Calculations on the gas-phase ligand exchange V(N(CH3)2)4 + AlCl3 → V(N(CH3)2)3Cl + Al(N(CH3)2)Cl2 with ωB97X-D3(BJ) yield a V-N distance (reacting bond in the first reactant) of 1.85 Å, a V-N Mayer bond order (reacting bond in the first reactant) of 0.95, a Hirshfeld charge on the V in the first reactant of 0.43 e, a Al-Cl distance (reacting bond in the second reactant) of 2.07 Å, a Al-Cl Mayer bond order (reacting bond in the second reactant) of 1.27 and a Hirshfeld charge on the Al in the second reactant of 0.54 e.